Computed values

Formula & Functional & Platinum-fluorine distance in the activated complex (bond being broken) [angstrom] & Imaginary frequency of the transition state (magnitude, rigid slab) [cm⁻¹] & net Bader charge of the adsorbate at the transition state [e] & E$_{ZPE}$(TS) − E$_{ZPE}$(IS) [eV] \\
\hline
the reaction PtF2* → PtF* + F* on Pt(111) & rev-vdW-DF2 & 2.04 & 31 & -0.35 & -0.03 \\